DFT results

With PBEsol on HSE06 geometries, we obtain for the O_i-Cl_C associate in 4H-carborundum (#186) (4H polytype, charge 0, spin 1/2, on the quasi-cubic site of C, about Cs symmetry, nucleus: O with 3 Si at 1.68 to 1.99 Å, part of the defect, 3.91 Å from the atom with the most spin) an isotropic ¹⁷O HFCC of -3.61 MHz, a ¹⁷O dipolar hyperfine coupling T (A∥ = a_iso + 2T) of -0.26 MHz, a C_Q(¹⁷O) of 4.49 MHz and a Voronoi atomic spin population ρ of 0.002 electrons.
Calculations on the Va_N defect in disilicon dinitride oxide (Si2N2O) (#36) (charge +2, spin 1/2, about C1 symmetry, nucleus: O with 2 Si at 1.59 to 1.65 Å, 1.59 Å from the atom with the most spin) with r²SCAN on HSE06 geometries (remark: this charge is never the stable one; in a test radical the isotropic part was over 25% off the all-electron value) yield an isotropic ¹⁷O HFCC of -30.8 MHz and a ¹⁷O dipolar hyperfine coupling T (A∥ = a_iso + 2T) of -7.57 MHz.
Calculations on N on O's site next to a vacancy of O in rutile SnO2 (P42/mnm) (charge +2, spin 1/2, about C2v symmetry, nucleus: O with 3 Sn at 2.04 to 2.07 Å, 3.45 Å from the atom with the most spin, mean of 2 alike) with HSE06 yield an isotropic ¹⁷O HFCC of 0.24 MHz, a ¹⁷O dipolar hyperfine coupling T (A∥ = a_iso + 2T) of -0.73 MHz, a C_Q(¹⁷O) of 6.51 MHz, an EFG asymmetry (V_xx − V_yy)/V_zz of 0.18, a Voronoi atomic spin population ρ of 0.003 electrons and an atomic p spin population ρ_p (PAW sphere) of 0.002 electrons.
Calculations on the F_O-Al_Hf associate in monoclinic hafnium dioxide (charge +1, spin 1/2, on the O site with 3 Hf at a mean 2.08 Å, about C1 symmetry, nucleus: O with 3 Hf at 2.05 to 2.15 Å, 2.67 Å from the atom with the most spin) with HSE06 (remark: a lower, rearranged state exists) yield an isotropic ¹⁷O HFCC of -9.82 MHz, a ¹⁷O dipolar hyperfine coupling T (A∥ = a_iso + 2T) of -11.2 MHz, a Voronoi atomic spin population ρ of 0.064 electrons, a spin-up minus spin-down s occupation in the atom's PAW sphere of 0.002 electrons and an atomic p spin population ρ_p (PAW sphere) of 0.057 electrons.
With DD-PBE0 on HSE06 geometries, we obtain for the O_i-O_i associate in corundum (aluminium oxide) (charge +2, spin 1, about C1 symmetry, nucleus: O with 1 O at 1.31 Å and 1 Al at 1.80 Å, part of the defect, 2.67 Å from the atom with the most spin) an isotropic ¹⁷O HFCC of -17.9 MHz, a ¹⁷O dipolar hyperfine coupling T (A∥ = a_iso + 2T) of -32.6 MHz, a C_Q(¹⁷O) of -15.4 MHz and a Voronoi atomic spin population ρ of 0.342 electrons.
Calculations on the Cu_i-N_O associate in α-quartz silicon(IV) oxide (#154) (charge -1, spin 1/2, about C1 symmetry, nucleus: O with 2 Si at 1.60 to 1.74 Å and 1 Cu at 2.36 Å, 2.36 Å from the atom with the most spin) with r²SCAN on HSE06 geometries (remark: this charge is never the stable one; in a test radical the isotropic part was over 25% off the all-electron value) yield an isotropic ¹⁷O HFCC of -166 MHz and a ¹⁷O dipolar hyperfine coupling T (A∥ = a_iso + 2T) of -27.2 MHz.
With PBEsol on HSE06 geometries, we obtain for the C_i defect in monoclinic zirconium oxide (#14) (charge -1, spin 1/2, about C1 symmetry, nucleus: O with 3 Zr at 2.06 to 2.10 Å, 3.58 Å from the atom with the most spin) (remark: this charge is never the stable one) an isotropic ¹⁷O HFCC of -3.91 MHz, a ¹⁷O dipolar hyperfine coupling T (A∥ = a_iso + 2T) of -3.52 MHz, a C_Q(¹⁷O) of -0.84 MHz and a Voronoi atomic spin population ρ of 0.024 electrons.
With r²SCAN on HSE06 geometries, we obtain for the Mn_Zn defect in wurtzite zinc monoxide (charge +2, spin 3/2, about Cs symmetry, nucleus: O with 1 Mn at 1.77 Å and 3 Zn at 2.13 to 2.14 Å, 1.77 Å from the atom with the most spin) (remark: in a test radical the isotropic part was over 25% off the all-electron value) an isotropic ¹⁷O HFCC of -4.48 MHz and a ¹⁷O dipolar hyperfine coupling T (A∥ = a_iso + 2T) of 5.87 MHz.
With DD-PBE0 on HSE06 geometries, we obtain for the Cu_Hf defect in hafnium zirconate (HfZrO4) (#7) (polar orthorhombic phase, Hf and Zr in alternate (001) planes, charge +1, spin 2, about C1 symmetry, nucleus: O with 1 Cu at 1.95 Å, 1 Hf at 2.13 Å and 2 Zr at 2.15 to 2.28 Å, 1.95 Å from the atom with the most spin) (remark: this charge is never the stable one; a lower, rearranged state exists) an isotropic ¹⁷O HFCC of -13.8 MHz, a ¹⁷O dipolar hyperfine coupling T (A∥ = a_iso + 2T) of -9.10 MHz, a C_Q(¹⁷O) of -3.73 MHz and a Voronoi atomic spin population ρ of 0.214 electrons.
Calculations on the O_i-O_i associate in bixbyite indium sesquioxide (#206) (charge +1, spin 1/2, about C1 symmetry, nucleus: O with 1 O at 1.33 Å and 2 In at 2.20 to 2.31 Å, part of the defect and with the most spin) with r²SCAN on HSE06 geometries (remark: in a test radical the isotropic part was over 25% off the all-electron value) yield an isotropic ¹⁷O HFCC of -72.5 MHz and a ¹⁷O dipolar hyperfine coupling T (A∥ = a_iso + 2T) of -92.1 MHz.
With r²SCAN on HSE06 geometries, we obtain for N on O's site in InGaZnO4 (P2/m) (Ga and Zn ordered in rows, charge 0, spin 1/2, on the O site with 2 Ga and 2 Zn at a mean 2.03 Å, about Cs symmetry, nucleus: O with 1 Ga at 1.95 Å and 3 In at 2.20 to 2.22 Å, 2.83 Å from the atom with the most spin, mean of 2 alike) (remark: in a test radical the isotropic part was over 25% off the all-electron value) an isotropic ¹⁷O HFCC of -6.76 MHz and a ¹⁷O dipolar hyperfine coupling T (A∥ = a_iso + 2T) of -4.50 MHz.
Calculations on N on O's site in beta-Ga2O3 (C2/m) (charge +2, spin 1/2, on the O site with 3 Ga at a mean 1.91 Å, about C1 symmetry, nucleus: O with 3 Ga at 1.83 to 1.95 Å, 2.65 Å from the atom with the most spin) with DD-PBE0 on HSE06 geometries yield an isotropic ¹⁷O HFCC of -5.64 MHz, a ¹⁷O dipolar hyperfine coupling T (A∥ = a_iso + 2T) of -3.87 MHz, a C_Q(¹⁷O) of 5.01 MHz and a Voronoi atomic spin population ρ of 0.021 electrons.
Calculations on interstitial O in cubic Y2O3 (Ia-3) (charge -1, spin 1/2, about C1 symmetry, nucleus: O with 4 Y at 2.23 to 2.30 Å, 2.71 Å from the atom with the most spin) with HSE06 (remark: this charge is never the stable one) yield an isotropic ¹⁷O HFCC of -9.58 MHz, a ¹⁷O dipolar hyperfine coupling T (A∥ = a_iso + 2T) of -7.68 MHz, a C_Q(¹⁷O) of -0.81 MHz, an EFG asymmetry (V_xx − V_yy)/V_zz of 0.49, a Voronoi atomic spin population ρ of 0.043 electrons and a spin-up minus spin-down s occupation in the atom's PAW sphere of 0.001 electrons.
With HSE06, we obtain for the H_i-H_i associate in zircon-type hafnium(IV) silicate (charge -1, spin 1/2, about C2 symmetry, nucleus: O with 1 Si at 1.70 Å and 2 Hf at 2.10 to 2.22 Å, 2.57 Å from the atom with the most spin, mean of 2 alike) (remark: this charge is never the stable one) an isotropic ¹⁷O HFCC of -14.7 MHz, a ¹⁷O dipolar hyperfine coupling T (A∥ = a_iso + 2T) of -3.03 MHz, a C_Q(¹⁷O) of -3.09 MHz, an EFG asymmetry (V_xx − V_yy)/V_zz of 0.83, a Voronoi atomic spin population ρ of 0.020 electrons and a spin-up minus spin-down s occupation in the atom's PAW sphere of 0.002 electrons.
With PBEsol on HSE06 geometries, we obtain for the Va_O-Al_Ti associate in rutile (titanium(IV) oxide) (charge 0, spin 1/2, about C1 symmetry, nucleus: O with 3 Ti at 1.86 to 2.00 Å, 2.0 Å from the atom with the most spin) an isotropic ¹⁷O HFCC of 5.12 MHz, a ¹⁷O dipolar hyperfine coupling T (A∥ = a_iso + 2T) of -2.83 MHz and a Voronoi atomic spin population ρ of 0.016 electrons.